Sn2TiTe2Se4 (C2/m, no. 12) / r2SCAN+rVV10 (remark: doubtful: it includes the strain energy of another functional's geometry) / mixing energy relative to Sn2TiSe6 and Sn2TiTe6 in the P-31m structure 14.82 meV/atom